Crystal; Symmetry; System; Functional; Mean distance to the closest neighbouring atom [Å]; Film thickness (nucleus to nucleus) [Å]; Shortest interatomic distance [Å]
K2NaNbSe4(100) surface; I-42m, no. 121; 4.0 Å thick layer; HSE06; 2.746; 2.542; 2.418